We ran SCAN on RuAsSe [P21/c] and found that its computed energy gap is 0.72 eV. When rhombohedral Bi [R-3m] (+3% uniaxial strain along [1-100], other dimensions held) is calculated with HSE06, the computed energy gap is 0.00 eV. In the lab, unstrained Bi (R-3m) shows a smallest direct gap of 0.01 eV (semimetal, gap at L point, approximate).